Calculated properties

With r²SCAN+rVV10, we obtain for a C atom (in C13H17HfO; bonded to 3 H and C; one of 2 alike) of the adsorbed product of the step O-H* + Hf(MeCp)2Me(OMe) → O-Hf(MeCp)2(OMe)* + CH4 on hydroxylated monoclinic HfO2(-111) surface (2.3 terminal OH/nm², 2.3 bridging OH/nm²) (coverage 0.76 per nm²) (remark: the product may have lower forms) a d(C–H) of 1.09 angstrom, a length of the C–C bond of 1.49 angstrom and a height along the surface normal, measured from the adsorbate-free slab's topmost heavy atom of 2.6 angstrom.

Calculations on a C atom (bonded to 3 H and Al; C-Al 1.95 Å) of intact adsorbed AlMe2Cl on amorphous InGaZnO4 surface at a coverage of 6.9 OH per nm² (coverage 0.86 per nm²) with r²SCAN+rVV10 (remark: one small patch, and a learned potential made the glass; the surface is metastable, as it has a lower form; a bond of the surface opens) yield a d(C–H) of 1.09 angstrom and a height along the surface normal, measured from the adsorbate-free slab's topmost heavy atom of 3.2 angstrom.

Calculations on a C atom (bonded to 3 H and N; one of 2 alike) of intact adsorbed 1,3-dimethylimidazol-2-ylidene on clean Mo(110) (coverage 0.89 per nm²) with r²SCAN+rVV10 yield a d(C–H) of 1.09 angstrom, a d(C–N) of 1.46 angstrom and a height along the surface normal, measured from the adsorbate-free slab's topmost heavy atom of 3.2 angstrom.

With r²SCAN+rVV10, we obtain for a C atom (bonded to H and 2 C, and to Si of the surface) of intact adsorbed MgCp2 on Si-terminated bare CoSi2(111) surface (outermost trilayer Si-Co-Si) (coverage 0.91 per nm²) (remark: partly dissociated, with a bond stretched by over 18%) a d(C–H) of 1.09 angstrom, a length of the C–C bond of 1.45 angstrom, a r(C_ads–Si_surf) of 2.15 angstrom and a height along the surface normal, measured from the adsorbate-free slab's topmost heavy atom of 2.1 angstrom.

Calculations on a C atom (bonded to 3 H and C) of intact adsorbed butanal on bare TiN(100) (coverage 0.86 per nm²) with r²SCAN+rVV10 yield a d(C–H) of 1.09 angstrom, a length of the C–C bond of 1.52 angstrom and a height along the surface normal, measured from the adsorbate-free slab's topmost heavy atom of 4.0 angstrom.

With r²SCAN+rVV10, we obtain for a C atom (in C6H19N2Si, which has no bond to the surface; bonded to 3 H and N; C-N 1.49 Å; one of 3 alike) of reacted SiMe2(NMe2)2 (turned into C6H19N2Si (with H from the slab, with no bond to the surface)) on hydroxylated anatase TiO2(001), with 4.7 terminal OH per nm² (coverage 0.78 per nm²) (remark: the real surface's full reconstruction is left out; other products may be lower) a d(C–H) of 1.09 angstrom and a height along the surface normal, measured from the adsorbate-free slab's topmost heavy atom of 2.0 angstrom.

With r²SCAN+rVV10, we obtain for a C atom (in C5H13O2Si; bonded to 2 H, C and Si) of the adsorbed product of the step Si-H* + Si(nPr)(OMe)3 → Si-Si(nPr)(OMe)2* + MeOH on H/Si(100)-(2×1) (1 ML, one H per dimer atom) (coverage 0.85 per nm²) (remark: the product may have lower forms) a d(C–H) of 1.10 angstrom, a length of the C–C bond of 1.53 angstrom, a d(C–Si) of 1.86 angstrom and a height along the surface normal, measured from the adsorbate-free slab's topmost heavy atom of 3.5 angstrom.

With r²SCAN+rVV10, we obtain for a C atom (in CH3; bonded to 3 H, and to O of the surface) of reacted CH2 (turned into CH3 (with H from the slab, on O)) on hydroxylated α-cristobalite SiO2(101) (single silanols, 4.9 OH/nm²) (coverage 0.61 per nm²) (remark: other products may be lower) a d(C–H) of 1.09 angstrom, a r(C_ads–O_surf) of 1.43 angstrom and a height along the surface normal, measured from the adsorbate-free slab's topmost heavy atom of 0.9 angstrom.

With r²SCAN+rVV10, we obtain for a C atom (bonded to H, 2 C and Co; one of 5 alike) of intact adsorbed CoCp(CO)2 on pristine (0001) facet of α-phase Al2O3 (coverage 0.73 per nm²) a d(C–H) of 1.08 angstrom, a length of the C–C bond of 1.42 angstrom, a d(C–Co) of 2.08 angstrom and a height along the surface normal, measured from the adsorbate-free slab's topmost heavy atom of 4.9 angstrom.

With r²SCAN+rVV10, we obtain for a C atom (in C8H13Pt; bonded to 3 H and C) of reacted Pt(MeCp)Me3 (split into C8H13Pt (on Si) and CH3 (on Si)) on clean NiSi(010) (Pnma setting, b the shortest axis) (coverage 0.89 per nm²) (remark: the thin slab distorts; the surface is metastable, as it has a lower form; other products may be lower) a d(C–H) of 1.09 angstrom, a length of the C–C bond of 1.49 angstrom and a height along the surface normal, measured from the adsorbate-free slab's topmost heavy atom of 4.6 angstrom.

With r²SCAN+rVV10, we obtain for a C atom (in C5H5Ru; bonded to H, 2 C and Ru; one of 5 alike) of the adsorbed product of the step RuCp2 → Ru(C5H5)* + C5H5* on bare W(110) (coverage 0.88 per nm²) (remark: the product may have lower forms) a d(C–H) of 1.08 angstrom, a shortest C-C bond distance of 1.42 angstrom, a max. C-C bond distance of 1.43 angstrom, a d(C–Ru) of 2.32 angstrom and a height along the surface normal, measured from the adsorbate-free slab's topmost heavy atom of 3.8 angstrom.

With r²SCAN+rVV10, we obtain for a C atom (bonded to 2 H, C and S) of intact adsorbed EtSH on O-precovered Ru(0001) (0.25 ML, hcp sites, 2×2) (coverage 0.99 per nm²) a d(C–H) of 1.09 angstrom, a length of the C–C bond of 1.51 angstrom, a d(C–S) of 1.84 angstrom and a height along the surface normal, measured from the adsorbate-free slab's topmost heavy atom of 2.3 angstrom.

Calculations on a C atom (bonded to 3 H and C) of intact adsorbed EtSH on OH-terminated m-ZrO2(-111) (4.5 bridging OH nm⁻²) (coverage 0.75 per nm²) with r²SCAN+rVV10 (remark: at best metastable, as a reacted form is lower) yield a d(C–H) of 1.09 angstrom, a length of the C–C bond of 1.52 angstrom and a height along the surface normal, measured from the adsorbate-free slab's topmost heavy atom of 2.3 angstrom.

With r²SCAN+rVV10, we obtain for a C atom (in C2H6In; bonded to 3 H and In; one of 2 alike) of the adsorbed product of the step InMe3 → InMe2* + Me* on clean Ir(111) (coverage 0.98 per nm²) (remark: the product may have lower forms) a d(C–H) of 1.09 angstrom, a d(C–In) of 2.18 angstrom and a height along the surface normal, measured from the adsorbate-free slab's topmost heavy atom of 3.5 angstrom.

Calculations on a C atom (bonded to 2 H, C and Ga; one of 3 alike) of intact adsorbed GaEt3 on NH2/NH-terminated β-Si3N4(0001) with 6.0 NH2 nm⁻² and 6.0 NH nm⁻² (coverage 0.67 per nm²) with r²SCAN+rVV10 yield a d(C–H) of 1.10 angstrom, a length of the C–C bond of 1.53 angstrom, a d(C–Ga) of 1.99 angstrom and a height along the surface normal, measured from the adsorbate-free slab's topmost heavy atom of 2.6 angstrom.

With r²SCAN+rVV10, we obtain for a C atom (bonded to H and 2 C, and to 2 Ru of the surface) of intact adsorbed Ru(EtCp)2 on bare RuAl(110) surface (coverage 1.00 per nm²) (remark: partly dissociated, with a bond stretched by over 18%; at best metastable, as a reacted form is lower) a d(C–H) of 1.18 angstrom, a shortest C-C bond distance of 1.46 angstrom, a max. C-C bond distance of 1.49 angstrom, a smallest r(C–Ru) to a substrate atom of 2.14 angstrom, a distance from C to the farthest surface Ru atom bonded to it of 2.34 angstrom and a height along the surface normal, measured from the adsorbate-free slab's topmost heavy atom of 1.9 angstrom.

With r²SCAN+rVV10, we obtain for a C atom (in C5H7O2; bonded to H and 2 C) of reacted acetylacetone (enol) (split into C5H7O2 (on In) and H (on O)) on clean bixbyite In2O3(111) surface (coverage 0.56 per nm²) (remark: other products may be lower) a d(C–H) of 1.08 angstrom, a shortest C-C bond distance of 1.41 angstrom, a max. C-C bond distance of 1.42 angstrom and a height along the surface normal, measured from the adsorbate-free slab's topmost heavy atom of 1.5 angstrom.

Calculations on a C atom (in C6H15InN; bonded to 3 H and In) of reacted (3-dimethylaminopropyl)dimethylindium (split into C6H15InN (on Cu) and CH3 (on Cu)) on clean Cu(111) (coverage 1.14 per nm²) with r²SCAN+rVV10 (remark: other products may be lower) yield a d(C–H) of 1.09 angstrom, a d(C–In) of 2.19 angstrom and a height along the surface normal, measured from the adsorbate-free slab's topmost heavy atom of 3.6 angstrom.

Calculations on a C atom (bonded to H, C and S, and to Si of the surface; one of 2 alike) of intact adsorbed thiophene on bare C54-phase TiSi2(001) (coverage 0.64 per nm²) with r²SCAN+rVV10 (remark: the thin slab distorts; the surface is metastable, as it has a lower form) yield a d(C–H) of 1.09 angstrom, a length of the C–C bond of 1.49 angstrom, a d(C–S) of 1.84 angstrom, a r(C_ads–Si_surf) of 1.95 angstrom and a height along the surface normal, measured from the adsorbate-free slab's topmost heavy atom of 2.1 angstrom.